{"compound": "H8N2ClF", "space_group": "F-43m, cubic", "system": "at 7.5 GPa", "method": "r²SCAN", "hole effective mass mh* harmonically averaged over directions [m0]": 1.480}